Simulation summary

1. NaNCO [R3m], at 7.5 GPa: HSE06@PBE theoretical energy gap 6.16 eV
2. Ga2TeSe2 [Cm]: DFT-LDA (remark: doubtful: the cell and its end members may not have kept one structure) excess enthalpy over a mechanical mixture of C2/m Ga2Se3 and C2/m Ga2Te3 14.69 meV/atom
3. intermetallic Ti3Ga [Pm-3m]: DFT-LDA theoretical energy gap 0.00 eV
4. thallium magnesium yttrium chloride (TlMgYCl6) [P312]: PET-OMat-S (machine-learned potential) E_form -2.08 eV atom⁻¹
5. La2In2TeSe3 [Pm]: TPSSh volume 27.5 Å3/atom
6. intermetallic LaAuPd2 [R3m], on the lattice of LaAuCu2: PBEsol+SOC density of electronic states g(E) within roughly 0.2 eV on either side of the Fermi level 0.590 states/eV per atom
7. Ba2Sr2CaO5 [Cm]: DFT-LDA volume 17.4 Å3/atom
8. boron trichloride [P6_3/m], at 3 GPa: rVV10 (remark: without LO-TO splitting) highest Γ-point phonon frequency 897 cm-1